At the r²SCAN level, the (110) facet of orthorhombic ZnSiN2 (Pna2_1) (terminated by ZnN over Zn, from the bulk band edges) shows an ionization potential of 6.8 eV.

At the HSE06 level, the (101) facet of CuMoO4-III (P-1) (terminated by O over O, from the bulk band edges) shows an ionization potential of 9.1 eV.